formula	symmetry	method	E_hull [meV atom⁻¹]	atomization energy per atom [eV per atom]	density ρ [g/cm³]
CsInP2S7	C2	r2SCAN+rVV10	0.0	3.59	3.10